Calculated properties

Compound; Symmetry; Case; Method; Remark; Energy relative to the P-6m2 structure [meV/atom]
MgZnO2 (magnesium zinc oxide); P3m1, #156; -; rSCAN; doubtful: it includes the strain energy of another functional's geometry; -1.55
Co-Pd compound CoPd; R-3m, #166; -; MEAM (force field); -; -5.01
BN; P6_3/mmc, #194; NiAs-type input structure; MACE-MPA-0 (machine-learned potential); doubtful: it includes the strain energy of another functional's geometry; 1703